Computed values

Calculations on Ca8Sb5P (I-4) with r2SCAN meta-GGA yield a lattice parameter a of 9.327 Å and a unit cell dimension c of 9.445 Å.
With DFT (PBEsol), we obtain for Pt2Al3 (C2/m) a density of states within about 0.4 eV of the Fermi energy of 0.189 states/eV per atom.
With DFT (PBEsol), we obtain for the (110) surface of Ta3W4Cr (P4/mmm) (6.7 Å film) a specific surface energy of 3.27 J m-2.
With DFT (PBEsol), we obtain for Na2CdBr4 (Cmmm) a calculated widest gap in the density of states around E_F of 3.147 eV and a calculated electronic gap between occupied and empty levels of 3.147 eV.
Calculations on a neutral Ge vacancy (site 1 of 3) in Ge3Sb2Se2Te4 (Cm) (33-atom cell, from the pure elements) with rVV10 yield a formation enthalpy of 0.76 eV.
With HSE06 hybrid DFT, we obtain for Sr3AsBi (100) (Pmmn) (7.2 Å film) an electron affinity (EA) of 3.56 eV.
With B1WC, we obtain for the indium gallium vanadium oxide InGa3V4O16 (C2) (remark: doubtful: it includes the strain energy of another functional's geometry) an enthalpy of mixing ΔH_mix from the P2/c end members InVO4 and GaVO4 of 12.74 meV atom⁻¹.
With r2SCAN meta-GGA, we obtain for neutral V(O) (site 4 of 6) in tungsten titanium oxide WTi3O8 (Pmm2) (24-atom cell) (remark: doubtful: the average over energy may be far from the value at the Fermi level itself, and can even change the other way) a density of states within about 0.4 eV of the Fermi energy of 0.319 states/eV per atom.